| compound | symmetry | theory | result |
|---|---|---|---|
| TaVMoRu | P4mm | r2SCAN meta-GGA | interband contribution to ε2 at 0.5 eV 61; interband contribution to ε2 at 0.75 eV 43; interband contribution to ε2 at 1 eV 40; interband contribution to ε2 at 1.25 eV 63; interband contribution to ε2 at 1.5 eV 60; interband contribution to ε2 at 2 eV 35 |
| Sr2Pt4InSb3 | P-4m2 | r2SCAN meta-GGA | interband contribution to ε2 at 3 eV 6.8; interband contribution to ε2 at 5 eV 6.8 |
| Sr2MgAu3In4 | P-4m2 | r2SCAN meta-GGA | interband contribution to ε2 at 0.5 eV 67; interband contribution to ε2 at 0.75 eV 31; interband contribution to ε2 at 1 eV 17; interband contribution to ε2 at 1.25 eV 11; interband contribution to ε2 at 1.5 eV 11; interband contribution to ε2 at 2 eV 13 |
| Y2Pd4GaSn3 | P-4m2 | r2SCAN meta-GGA | interband contribution to ε2 at 0.5 eV 64; interband contribution to ε2 at 0.75 eV 40; interband contribution to ε2 at 1 eV 27; interband contribution to ε2 at 1.25 eV 18; interband contribution to ε2 at 1.5 eV 14; interband contribution to ε2 at 2 eV 10 |